At the PBEsol on HSE06 geometries level, a substitutional Zn dopant paired with a substitutional Te dopant (Zn_Si–Te_Si) in elemental silicon (charge +1, spin 1/2, about Cs symmetry, nucleus: Si with 4 Si at 2.36 to 2.37 Å, 2.36 Å from the atom with the most spin, mean of 2 alike) (remark: probably depends on the cell's size; the isotropic part lacks core polarization) shows an isotropic ²⁹Si hyperfine coupling a of -3.37 MHz and an axial ²⁹Si hyperfine coupling b (A∥ = a + 2b) of -3.57 MHz.
At the PBEsol on HSE06 geometries level, Be on Si's site next to vanadium (V, which isn't a vacancy) on Si's site in 4H-SiC [P63mc] (4H polytype, charge 0, spin 1/2, on the hexagonal site of Si and the quasi-cubic site of Si, about C1 symmetry, nucleus: Si with 4 C at 1.86 to 1.90 Å, 1.86 Å from the atom with the most spin, the highest in isotropic coupling's size of 3 such) (remark: the isotropic part lacks core polarization) shows an isotropic ²⁹Si hyperfine coupling a of 16.9 MHz and an axial ²⁹Si hyperfine coupling b (A∥ = a + 2b) of -1.27 MHz.
At the HSE level, an interstitial Zn atom (Zn_i) in zinc-blende SiGe (an ordered alloy, charge +1, spin 1/2, about Td symmetry, nucleus: Si with 4 Ge at 2.40 Å, 7.22 Å from the atom with the most spin, mean of 4 alike) (remark: the isotropic part lacks core polarization) shows an isotropic ²⁹Si hyperfine coupling a of -4.85 MHz and an axial ²⁹Si hyperfine coupling b (A∥ = a + 2b) of 0.00 MHz.
At the r2SCAN on HSE06 geometries level, B on Si's site next to interstitial K in alpha-quartz SiO2 [P3221] (charge +1, spin 1/2, about C1 symmetry, nucleus: Si with 4 O at 1.60 to 1.62 Å, 3.78 Å from the atom with the most spin) (remark: the isotropic part lacks core polarization) shows an isotropic ²⁹Si hyperfine coupling a of 3.92 MHz and an axial ²⁹Si hyperfine coupling b (A∥ = a + 2b) of -0.36 MHz.
At the HSE level, B on Si's site next to O on N's site in Si2N2O [Cmc21] (charge -1, spin 1/2, about C1 symmetry, nucleus: Si with 1 O at 1.61 Å and 3 N at 1.73 to 1.74 Å, 2.74 Å from the atom with the most spin) (remark: this charge is never the stable one; the isotropic part lacks core polarization) shows an isotropic ²⁹Si hyperfine coupling a of -20.8 MHz and an axial ²⁹Si hyperfine coupling b (A∥ = a + 2b) of -0.90 MHz.
According to HSE, Os on Si's site in β-Si3N4 [P63/m] (charge -1, spin 1/2, about Cs symmetry, nucleus: Si with 4 N at 1.67 to 1.73 Å, 3.15 Å from the atom with the most spin) (remark: the isotropic part lacks core polarization) has an isotropic ²⁹Si hyperfine coupling a of -11.6 MHz and an axial ²⁹Si hyperfine coupling b (A∥ = a + 2b) of -1.40 MHz.